O₆RuSrTa (P312, #149) was studied in r2SCAN meta-GGA, where its electric field gradient Vzz at Sr equals -3.53 ×10²¹ V/m², its electric field gradient asymmetry η at the strontium nucleus equals 0.01, its magnitude of e²qQ/h at the Sr site equals 26.0 MHz, its highest Sr NQR frequency equals 4.34 MHz, its electric field gradient Vzz at Ru equals -0.164 ×10²¹ V/m² and its electric field gradient asymmetry η at the ruthenium nucleus equals 0.62.
Within r2SCAN+rVV10, TlHfS2Cl (P21/m) is found to have an electric field gradient Vzz at Tl of -4.25 ×10²¹ V/m², an electric field gradient asymmetry η at the thallium nucleus of 0.86, an electric field gradient Vzz at Hf of 2.49 ×10²¹ V/m², an electric field gradient asymmetry η at the hafnium nucleus of 0.38, a magnitude of e²qQ/h at the Hf site of 203 MHz and a highest Hf NQR frequency of 42.8 MHz.
Sc4InSiN2 (P-6m2) was studied in r2SCAN meta-GGA, where its electric field gradient Vzz at N equals 0.27 ×10²¹ V/m², its electric field gradient asymmetry η at the nitrogen nucleus equals 0.00, its magnitude of e²qQ/h at the N site equals 0.134 MHz and its highest N NQR frequency equals 0.101 MHz.
TeSO4 (Ima2) was studied in r2SCAN meta-GGA, where its electric field gradient Vzz at Te equals -49.2 ×10²¹ V/m², its electric field gradient asymmetry η at the tellurium nucleus equals 0.32, its electric field gradient Vzz at S equals -21.9 ×10²¹ V/m², its electric field gradient asymmetry η at the sulfur nucleus equals 0.04, its magnitude of e²qQ/h at the S site equals 36.8 MHz and its highest S NQR frequency equals 18.4 MHz.
Within r2SCAN+rVV10, VCl5 (P-1) is found to have an electric field gradient Vzz at V of -4.57 ×10²¹ V/m², an electric field gradient asymmetry η at the vanadium nucleus of 0.53, a magnitude of e²qQ/h at the V site of 5.74 MHz and a highest V NQR frequency of 1.19 MHz.
BaCrCu₂S₄ (I222, #23) was studied in r2SCAN meta-GGA, where its electric field gradient Vzz at S equals -4.84 ×10²¹ V/m², its electric field gradient asymmetry η at the sulfur nucleus equals 0.33, its magnitude of e²qQ/h at the S site equals 8.12 MHz and its highest S NQR frequency equals 4.14 MHz.
MnZn3 (P63/mmc) was studied in r2SCAN meta-GGA, where its electric field gradient Vzz at Mn equals 0.91 ×10²¹ V/m², its electric field gradient asymmetry η at the manganese nucleus equals 0.00, its magnitude of e²qQ/h at the Mn site equals 7.25 MHz, its highest Mn NQR frequency equals 2.18 MHz, its electric field gradient Vzz at Zn equals 2.11 ×10²¹ V/m² and its electric field gradient asymmetry η at the zinc nucleus equals 0.45.
Ba₃Mg₂O₁₂SrTe₂ (R3m, #160) was studied in r2SCAN meta-GGA, where its electric field gradient Vzz at Sr equals -1.06 ×10²¹ V/m², its electric field gradient asymmetry η at the strontium nucleus equals 0.00, its magnitude of e²qQ/h at the Sr site equals 7.85 MHz and its highest Sr NQR frequency equals 1.31 MHz.
Within r2SCAN meta-GGA, MoNi2B4 (Immm) is found to have an electric field gradient Vzz at Mo of 4.81 ×10²¹ V/m², an electric field gradient asymmetry η at the molybdenum nucleus of 0.02, a magnitude of e²qQ/h at the Mo site of 2.56 MHz, a highest Mo NQR frequency of 0.767 MHz, an electric field gradient Vzz at Ni of 5.18 ×10²¹ V/m² and an electric field gradient asymmetry η at the nickel nucleus of 0.74.
Within r2SCAN meta-GGA, Ag₃Cl₂F₆Ru (C2/m, #12) is found to have an electric field gradient Vzz at Ru of -4.49 ×10²¹ V/m², an electric field gradient asymmetry η at the ruthenium nucleus of 0.07, a magnitude of e²qQ/h at the Ru site of 50.0 MHz, a highest Ru NQR frequency of 15.0 MHz, an electric field gradient Vzz at Cl of 8.61 ×10²¹ V/m² and an electric field gradient asymmetry η at the chlorine nucleus of 0.88.
KErMo2O8 (Pbcn) was studied in r2SCAN meta-GGA, where its electric field gradient Vzz at K equals 1.46 ×10²¹ V/m², its electric field gradient asymmetry η at the potassium nucleus equals 0.32, its magnitude of e²qQ/h at the K site equals 2.13 MHz, its highest K NQR frequency equals 1.08 MHz, its electric field gradient Vzz at Mo equals -8.76 ×10²¹ V/m² and its electric field gradient asymmetry η at the molybdenum nucleus equals 0.44.
Within r2SCAN meta-GGA, Ca₅O₆Zn (C2/m, #12) is found to have an electric field gradient Vzz at Zn of -0.67 ×10²¹ V/m², an electric field gradient asymmetry η at the zinc nucleus of 0.29, a magnitude of e²qQ/h at the Zn site of 1.97 MHz and a highest Zn NQR frequency of 0.582 MHz.
Within r2SCAN+U+rVV10, Cl₆KMnRb (P312, #149) is found to have an electric field gradient Vzz at Rb of -0.20 ×10²¹ V/m², an electric field gradient asymmetry η at the rubidium nucleus of 0.00, a magnitude of e²qQ/h at the Rb site of 0.658 MHz, a highest Rb NQR frequency of 0.329 MHz, an electric field gradient Vzz at K of 1.93 ×10²¹ V/m² and an electric field gradient asymmetry η at the potassium nucleus of 0.00.
Within r2SCAN+rVV10, AsGeO₄Tl (P2₁/m, #11) is found to have an electric field gradient Vzz at Tl of -12.6 ×10²¹ V/m², an electric field gradient asymmetry η at the thallium nucleus of 0.94, an electric field gradient Vzz at Ge of -10.8 ×10²¹ V/m², an electric field gradient asymmetry η at the germanium nucleus of 0.12, a magnitude of e²qQ/h at the Ge site of 51.0 MHz and a highest Ge NQR frequency of 8.49 MHz.
Nb₃PSe₃ (P6₃/m, #176) was studied in r2SCAN meta-GGA, where its electric field gradient Vzz at Se equals 4.58 ×10²¹ V/m² and its electric field gradient asymmetry η at the selenium nucleus equals 0.84.
Within r2SCAN+rVV10, Cl₂NbSSe (P1̄, #2) is found to have an electric field gradient Vzz at S of 18.5 ×10²¹ V/m², an electric field gradient asymmetry η at the sulfur nucleus of 0.15, a magnitude of e²qQ/h at the S site of 31.0 MHz and a highest S NQR frequency of 15.6 MHz.